- C₂₄H₁₈Cl₄N₂O₈ (P1̄): r²SCAN+rVV10 energy offset between the first and second valence bands 0.72 eV
- WScBiO₆ (P3̄1c): r2SCAN average Bader charge of Bi 2.12 e, average Bader charge of Sc 2.10 e, average Bader charge of W 3.13 e, average Bader charge of O -1.23 e
- Sn₃Ru₄Zr (I4/mmm): r2SCAN plasma frequency ωp 2.40 eV, vF,rms 3.81 ×10⁵ m/s, λ × ρ0 42.8 ×10⁻¹⁶ Ω m², min. plasma freq. 1.87 eV, max. plasma freq. 2.62 eV, ρλ product along the best axis 38.8 ×10⁻¹⁶ Ω m²
- PdGdSbO₆ (P312): r2SCAN average Bader volume of Gd 15.1 Å3, average Bader volume of Pd 10.8 Å3, average Bader volume of Sb 8.9 Å3, average Bader volume of O 13.6 Å3
- CsGd(CO3)2 (P-1): r2SCAN modulus of rigidity (G) 23.4 GPa, Young's modulus 60.7 GPa, Poisson's ratio 0.30, mass density 4.77 g/cm3, K 48.8 GPa, universal anisotropy index A^U 0.77
- V₂TiNa₂S₆ (C2/m): r2SCAN average Bader charge of Na 0.86 e, average Bader charge of Ti 1.87 e, average Bader charge of V 1.54 e, average Bader charge of S -1.11 e
- Pt₂Pd₅Ta (Pbam): r2SCAN enthalpy of formation -0.40 eV/atom
- Rh₄Ca₃Ge₁₃ (Pm3̄n): r2SCAN per-atom electron population of the occupied Rh(4d) states 8.4, DOS-weighted average of E − EF over occupied Rh 4d states -3.30 eV, per-atom electron population of the occupied Ge(4s) states 1.6, DOS-weighted average of E − EF over occupied Ge 4s states -8.43 eV, per-atom electron population of the occupied Ge(4p) states 2.7, DOS-weighted average of E − EF over occupied Ge 4p states -3.43 eV